G0W0@ωB97X-D3(BJ)//ωB97X-D3(BJ) predicts that gaseous Mo(NtBu)2F2 (name: bis(tert-butylimido)difluoromolybdenum) (remark: not checked against measurements) has a binding energy of occupied level 19 (counted from the highest, with levels of like energy grouped) of 16.0 eV, a binding energy of occupied level 20 (counted from the highest, with levels of like energy grouped) of 18.1 eV, a binding energy of occupied level 21 (counted from the highest, with levels of like energy grouped) of 22.6 eV, a binding energy of occupied level 22 (counted from the highest, with levels of like energy grouped) of 23.2 eV, a binding energy of occupied level 23 (counted from the highest, with levels of like energy grouped) of 27.0 eV and a binding energy of occupied level 24 (counted from the highest, with levels of like energy grouped) of 34.8 eV. G0W0@ωB97X-D3(BJ)//ωB97X-D3(BJ) predicts that gaseous Ir(C5Me5)(C2H4)2 (name: bis(ethylene)(pentamethylcyclopentadienyl)iridium) (remark: not checked against measurements) has a binding energy of occupied level 19 (counted from the highest, with levels of like energy grouped) of 15.7 eV, a binding energy of occupied level 20 (counted from the highest, with levels of like energy grouped) of 17.1 eV, a binding energy of occupied level 21 (counted from the highest, with levels of like energy grouped) of 18.4 eV, a binding energy of occupied level 22 (counted from the highest, with levels of like energy grouped) of 18.8 eV, a binding energy of occupied level 23 (counted from the highest, with levels of like energy grouped) of 20.3 eV and a binding energy of occupied level 24 (counted from the highest, with levels of like energy grouped) of 23.0 eV.